fluorinated anatase TiO2(101), with 5.2 terminal F and 5.2 bridging F per nm², after adsorbing 6.9 HF per nm², reaction HF(g) → HF(surface, split or whole), 1.16 nm² slab cell by r2SCAN+rVV10 (remark: not checked against measurements; a rebuilt layer, which a real surface needn't reach) -> average ΔE of reaction over the coverage range from zero to the present coverage -0.82 eV, incremental reaction energy, averaged from 5.2 per nm² up to this coverage -0.93 eV
iridium (Ir) (Fm3̄m), random distribution of Zn on the Ir sublattice, 2.9 for every 100 atomic sites of the perfect crystal by r2SCAN on PBEsol geometries -> g(E_F), electronic density of states per atom at the Fermi level 0.84 states/(eV atom)
α-cristobalite SiO2(101) with 4.9 single silanols per nm², reaction O-Fe(C5H5)* + N2H4 → O-Fe(NHNH2)* + CpH (co-reactant's ligand exchange; following O-H* + FeCp2 → O-Fe(C5H5)* + CpH; the grafted Fe is bonded to one O and one OH of the surface), 1.63 nm² cell by r2SCAN+rVV10 (remark: not checked against measurements) -> adsorption energy before reaction (negative if bound) -1.10 eV, reaction energy with both reactants and products at infinite separation 0.75 eV, reaction energy at the most stable site found, from separated reactants to separated products 0.60 eV, reaction energy from separated reactants to adsorbed products, before desorption -0.34 eV, product desorption energy 1.09 eV
the aqueous equilibrium [Al(H2O)6]³⁺ + C2H4NO2⁻ ⇌ [Al(C2H4NO2)(H2O)4]²⁺ + 2 H2O, ligand, in any protonation state: glycinate by ωB97M-V/SMD//B3LYP-D4 with no outer waters (remark: this method missed its lab check; the method's mean absolute error on like measurements is 9.3 log units) -> common logarithm of the equilibrium binding constant at 25 °C 19.6, standard Gibbs free energy change for the reaction at 25 °C -111.6 kJ mol⁻¹
Si-terminated bare CoSi₂(111) surface (outermost trilayer Si-Co-Si), surface Si atom (bonded to 3 Co and 3 Si, and to Cl and Mo of the adsorbate; 0.1 Å below the adsorbate-free surface's top heavy atom) beside intact adsorbed MoOCl4, coverage 0.91 × 10¹⁴ cm⁻² by r2SCAN on r2SCAN+rVV10 geometries (remark: partly dissociated, with a bond stretched by over 18%; at best metastable, as a reacted form is lower) -> Bader charge on Si in the ground state 0.72 e, QTAIM charge of Si in the presence of the core hole, including the hole's charge -0.28 e
hydroxylated monoclinic HfO₂(1̄11) with 2.3 terminal and 2.3 bridging OH/nm², reaction O-H* + CoCp(CO)2 → O-Co(CO)2* + CpH (first ligand exchange), in-plane supercell area 1.31 nm² by RPBE//r2SCAN+rVV10 (remark: r2SCAN+rVV10 missed its lab check on barriers; a spin crossing wasn't calculated; the barrier may be largely the molecule's release from another site) -> effective energy barrier including the desorption step (largest climb from any state to any later state) 2.47 eV
amorphous gallium zinc oxide with an atomic Ga:Zn ratio of 5:1, Ga atom (neighbours O at 1.85, 1.88 and 1.89 Å; H at 1.56 Å; nearest metal Ga at 2.92 Å; 1.56 Å from the defect) at interstitial H (charge -1; as H on metal; nearest metals Ga at 1.6 Å, Ga at 2.6 Å, Ga at 2.7 Å, Ga at 2.8 Å and Zn at 2.9 Å) by DFT-r2SCAN (remark: such values missed their lab check; a learned potential made the glass; usually not the lowest form at this charge) -> ⁷¹Ga QCC (C_Q) -27.0 MHz, electric-field-gradient (EFG) asymmetry η 0.62
surface decomposition of Al(CH₃)F* to Al(CH₃)* + F* on the Al termination of NiAl(100) by rev-vdW-DF2 (remark: this method puts whole depositions too far uphill) -> ΔE_rxn (species adsorbed separately) -0.38 eV
MoF6 adsorbed on hydroxylated wurtzite ZnO(10-10), with 3.0 terminal OH, 3.0 bridging OH and 3.0 H2O per nm², coverage 0.75 per nm², reacted: MoOF6 (with O from the surface, on Zn) by rev-vdW-DF2//r2SCAN+rVV10 (remark: not checked against measurements; other products may be lower) -> reactive adsorption energy relative to the gas-phase molecule (negative = exothermic) -1.77 eV
gaseous AlCl2(NH2), name: amidodichloroaluminium by binary-encounter-Bethe (BEB) theory on Hartree-Fock orbitals with an ωB97M-V threshold (remark: this method missed its lab check) -> peak value of the total electron ionisation cross-section Q_ion 11.1 Å²
ZnTe (space group F-43m) doped with As to 1.1×10²¹ cm⁻³ (6.25% substitution of Te), periodic impurities in the neutral charge state, lattice vectors from r2SCAN+rVV10 before doping by DFT-r2SCAN (remark: not checked against measurements) -> average linear lattice expansion if the cell were free to relax -0.548 %, linear lattice dilation per unit dopant density -4.93 Å^3, calculated E_g(strained) − E_g(unstrained) for the dopant-induced lattice strain alone 0.084 eV
reaction EtCpH* → (EtCp)* + H* on Al/Ru-terminated RuAl(110), EtCpH: 1-ethylcyclopentadiene by r2SCAN+rVV10//rev-vdW-DF2 (remark: not checked against measurements; the slab's lower magnetic state isn't used) -> ΔE_rxn (species adsorbed separately) -0.60 eV